DFT results

Within DFT (PBE), substitutional Cl on the Se site (site 3 of 3) in a sheet of Ta2PdSe6 (16.7% Cl substitution) is found to have an electronic DOS in a window of about ±0.4 eV centered on the Fermi energy of 0.284 states/eV per atom. Within DFT (PBEsol), orthorhombic AuCuSn8 (C222) is found to have an electronic DOS in a window of about ±0.4 eV centered on the Fermi energy of 0.434 states/eV per atom. hexagonal IrAl3 (P63/mmc) was studied in PW91, where its electronic DOS in a window of about ±0.4 eV centered on the Fermi energy equals 0.218 states/eV per atom. A neutral Mo-on-S antisite (site 4 of 4) in Nb2WMoS8 (Pmm2) (24-atom cell) was studied in GFN1-xTB (tight binding) (remark: doubtful: the average over energy may be far from the value at the Fermi level itself, and can even change the other way), where its electronic DOS in a window of about ±0.4 eV centered on the Fermi energy equals 0.784 states/eV per atom. Substitutional Cu on the Co site in cubic Ta4Co2N (Fd-3m) (1 out of 8) was studied in DFT (PBE), where its electronic DOS in a window of about ±0.4 eV centered on the Fermi energy equals 0.895 states/eV per atom, its spin polarisation near the Fermi level equals -16.11 %, its net spin magnetisation per cell equals 7.058 Bohr magnetons and its maximum local spin moment equals 0.793 Bohr magnetons. Within WC, rhombohedral InGaAsSb (R3m) is found to have an electronic DOS in a window of about ±0.4 eV centered on the Fermi energy of 0.103 states/eV per atom. Within PW91, a neutral B interstitial in rhombohedral ScTaC2 (R-3m) (28-site supercell) is found to have an electronic DOS in a window of about ±0.4 eV centered on the Fermi energy of 0.197 states/eV per atom. Within PBE+D3(BJ), a neutral Si vacancy (4-fold site) in Si2CGe (R3m) (28-atom cell) is found to have an electronic DOS in a window of about ±0.4 eV centered on the Fermi energy of 0.111 states/eV per atom. A neutral N antisite on the As site (next to 4 In) in trigonal In2GaNAs2 (P3m1) (24-site supercell) was studied in DFT (PBE) (remark: doubtful), where its electronic DOS in a window of about ±0.4 eV centered on the Fermi energy equals 0.122 states/eV per atom. A neutral native C interstitial in Pu2C3-type dilanthanum tricarbide (40-site supercell) was studied in DFT (PBEsol), where its electronic DOS in a window of about ±0.4 eV centered on the Fermi energy equals 0.508 states/eV per atom. Substitutional Sb on the Ge site in monoclinic ordered WGe0.5Si1.5 (P2/m) (1 out of 4) was studied in DFT (r2SCAN), where its electronic DOS in a window of about ±0.4 eV centered on the Fermi energy equals 0.167 states/eV per atom. A neutral Nb monovacancy in hexagonal ZrNbN2 (P-6m2) (36-site supercell) was studied in DFT (PBEsol), where its electronic DOS in a window of about ±0.4 eV centered on the Fermi energy equals 0.363 states/eV per atom. Within GFN1-xTB (tight binding), hexagonal NbW2MoS8 (P-6m2) is found to have an electronic DOS in a window of about ±0.4 eV centered on the Fermi energy of 0.241 states/eV per atom. Within PBE+D3, trigonal AgSbI4 (P3m1) (remark: doubtful: the average over energy may be far from the value at the Fermi level itself, and can even change the other way) is found to have an electronic DOS in a window of about ±0.4 eV centered on the Fermi energy of 0.448 states/eV per atom. Within DFT (PBEsol), substitutional Cl on the N site (site 1 of 3) in rhombohedral ordered Hf0.6Zr0.4N (R-3m) (20% Cl substitution) is found to have an electronic DOS in a window of about ±0.4 eV centered on the Fermi energy of 0.398 states/eV per atom. Within DFT (PBE), a neutral Hf antisite on the Al site (site 1 of 2) in C14 HfAl2 (P63/mmc) (36-site supercell) is found to have an electronic DOS in a window of about ±0.4 eV centered on the Fermi energy of 0.490 states/eV per atom. Within DFT (PBE), substitutional N on the C site (next to 3 Si and 1 W) in trigonal WSiC2 (P3m1) (1 out of 18) is found to have an electronic DOS in a window of about ±0.4 eV centered on the Fermi energy of 0.334 states/eV per atom. Within DFT (r2SCAN), cubic Lu3ScS4 (Pm-3m) is found to have an electronic DOS in a window of about ±0.4 eV centered on the Fermi energy of 0.428 states/eV per atom, a maximum phonon frequency at Γ (simulation cell) of 311.5 cm^-1 and a ScS–LuS mixing energy (Fm-3m endmembers as reference) of 1.550 meV per atom. tetragonal V4Zn5 (I4/mmm) was studied in vdW-DF2 (remark: doubtful: the average over energy may be far from the value at the Fermi level itself, and can even change the other way), where its electronic DOS in a window of about ±0.4 eV centered on the Fermi energy equals 0.647 states/eV per atom. Within optB88-vdW, a two-dimensional structure of TaMoS4 is found to have an electronic DOS in a window of about ±0.4 eV centered on the Fermi energy of 0.461 states/eV per atom. Within DFT (PBE), TiMoSi4 (F222) is found to have an electronic DOS in a window of about ±0.4 eV centered on the Fermi energy of 0.373 states/eV per atom. Within DFT (PBE), substitutional Si on the Al site (next to 3 Ag, 6 Al, 1 Ni and 1 Pt) in monoclinic PtNiAg2Al6 (Cm) (16.7% Si substitution) is found to have an electronic DOS in a window of about ±0.4 eV centered on the Fermi energy of 0.261 states/eV per atom. Within PBEsol+SOC, Sb substituting for Ti in a sheet of TiSe2 (under +3% of biaxial strain in its plane, 25% Sb) is found to have an electronic DOS in a window of about ±0.4 eV centered on the Fermi energy of 0.370 states/eV per atom. Substitutional Si on the C site (next to 3 Hf and 3 W) in trigonal Hf3WAl2C2 (P3m1) (25% Si substitution) was studied in SCAN, where its electronic DOS in a window of about ±0.4 eV centered on the Fermi energy equals 0.382 states/eV per atom. Within WC, a neutral Co monovacancy in rhombohedral CoCu5 (R-3m) (24-site supercell) is found to have an electronic DOS in a window of about ±0.4 eV centered on the Fermi energy of 0.702 states/eV per atom, a spin polarisation near the Fermi level of -52.71 %, a net spin magnetisation per cell of 4.873 Bohr magnetons and a maximum local spin moment of 1.524 Bohr magnetons. Within DFT (PBEsol), P substituting for Si (site 4 of 6) in Sn2Si3 (R3m) (5.56% P) (remark: doubtful) is found to have an electronic DOS in a window of about ±0.4 eV centered on the Fermi energy of 0.234 states/eV per atom. A neutral Ge monovacancy (next to 1 Ge and 3 Si) in trigonal Sn3Ge2Si (P3m1) (24-site supercell) was studied in DFT (PBE), where its electronic DOS in a window of about ±0.4 eV centered on the Fermi energy equals 0.292 states/eV per atom. Substitutional Cd on the Ag site in alpha′-Ag3In (1 out of 24) was studied in DFT (PBEsol), where its electronic DOS in a window of about ±0.4 eV centered on the Fermi energy equals 0.302 states/eV per atom. Substitutional Zn on the Ga site in tetragonal Pd5GaAs (P4/mmm) (1 out of 4) was studied in DFT (PBEsol), where its electronic DOS in a window of about ±0.4 eV centered on the Fermi energy equals 0.212 states/eV per atom. Sc substituting for Ca in CaHgGeSb2 (P-6m2) (1 in 6) was studied in TPSS, where its electronic DOS in a window of about ±0.4 eV centered on the Fermi energy equals 0.455 states/eV per atom. Within DFT-LDA, a neutral Ta monovacancy in orthorhombic TaWC2 (Pmm2) (32-site supercell) is found to have an electronic DOS in a window of about ±0.4 eV centered on the Fermi energy of 0.448 states/eV per atom. Hf2CSn MAX phase (P63/mmc) was studied in DFT (r2SCAN) (remark: doubtful), where its electronic DOS in a window of about ±0.4 eV centered on the Fermi energy equals 0.339 states/eV per atom.